DFT results

* 4H-SiC, (C$_\text{Si}$–Ga$_\text{Si}$) defect complex, 4H polytype, charge 0, spin 1/2, on the hexagonal site of Si and the quasi-cubic site of Si, about Cs symmetry, nucleus: Si with 4 C at 1.87 to 1.93 Å, 1.93 Å from the atom with the most spin, mean of 2 alike: r2SCAN on HSE06 geometries spin-up minus spin-down electron count in the atom's Voronoi cell 0.003 electrons
* orthorhombic HfO$_{2}$ (Pca2$_{1}$, No. 29), (Zr$_\text{Hf}$–Zr$_\text{Hf}$) defect complex, charge -1, spin 1/2, about C1 symmetry, nucleus: Hf with 7 O at 2.04 to 2.27 Å, 3.52 Å from the atom with the most spin: PBEsol on HSE06 geometries (remark: the electron may be partly the host's own) spin-up minus spin-down electron count in the atom's Voronoi cell 0.003 electrons